Calculated properties

Q: What does DFT-PBEsol give for a (010) film of PtSi (about 7 Å thick, with Co for the outermost Pt)?
A: The WF is 4.79 eV.

Task: estimate the DFT (LDA) result for a 2D form of PbO-type FeTe (3L).
Answer: net spin moment 1.17 μ_B/atom

Q: What does DFT (r2SCAN) give for Al4AsP3 (Cm) (remark: doubtful: it includes the strain energy of another functional's geometry)?
A: The mixing energy relative to AlAs and AlP in the P63mc structure is 5.604 meV atom⁻¹.

Task: estimate the DFT (r2SCAN) result for a (010) slab of Ru2PtNi (Cm) (slab thickness = 6.6 Å).
Answer: near-Fermi-level density of states (DOS, window half-width ≈ 0.2 eV) 1.589 states/eV per atom